Computed values

bare RuAl(110), surface Ru atom (bonded to 6 Al and 4 Ru, and to N of the adsorbate; 0.2 Å above the adsorbate-free surface's top heavy atom) beside reacted SiMe3(NHSiMe3) (split into C5H16NSi2 (on Ru) and CH3 (on Ru)), coverage 1.00 per nm²
functional: r²SCAN ΔSCF on r²SCAN+rVV10 geometries
remark: its lab check passed, but had no case like this; other products may be lower
ΔE_B(Ru 3d5/2) relative to the substrate line: 0.25 eV
initial-state term of ΔE_B(Ru 3d5/2) relative to the substrate line: 0.32 eV
ΔBE_final(Ru 3d5/2) vs. substrate peak: -0.07 eV

hydroxylated monoclinic HfO2(-111), with 2.3 terminal OH and 2.3 bridging OH per nm², Ru atom (bonded to 10 C) of intact adsorbed RuCp2, coverage 0.76 per nm²
functional: PBEsol ΔSCF on r²SCAN+rVV10 geometries
remark: not checked against measurements; less sure for a transition metal in a compound
core-level Ru 3d5/2 binding-energy shift (relative to Ru bonded to 10 C in gaseous RuCp2): -0.36 eV

Ru(0001), with a quarter layer of O in hcp hollows (2×2), Ru atom (in C8H10O2Ru; bonded to 6 C, and to 2 Ru of the surface) of the adsorbed product of the step Ru(dmbd)(CO)3 → Ru(dmbd)(CO)2* + CO* (dmbd = 2,3-dimethylbutadiene), coverage 0.99 per nm²
functional: RPBE ΔSCF on r²SCAN+rVV10 geometries
remark: not checked against measurements; the product may have lower forms; less sure for a transition metal in a compound
core-level Ru 3d5/2 binding-energy shift (relative to Ru bonded to 7 C in gaseous Ru(dmbd)(CO)3, after adding the adsorbate-free surface's work function): -2.13 eV

adsorbate-free W(110), Ru atom (bonded to 6 C, and to 3 W of the surface) of intact adsorbed RuCp2, areal coverage of 0.88 per square nanometer
functional: r²SCAN ΔSCF on r²SCAN+rVV10 geometries
remark: not checked against measurements; partly dissociated, with a bond stretched by over 18%; less sure for a transition metal in a compound
core-level Ru 3d5/2 binding-energy shift (relative to Ru bonded to 10 C in gaseous RuCp2, after adding the adsorbate-free surface's work function): -0.86 eV
initial-state part of the Ru 3d5/2 shift (relative to Ru bonded to 10 C in gaseous RuCp2, after adding the adsorbate-free surface's work function): 2.10 eV
final-state (screening) part of the Ru 3d5/2 shift (relative to Ru bonded to 10 C in gaseous RuCp2, after adding the adsorbate-free surface's work function): -2.96 eV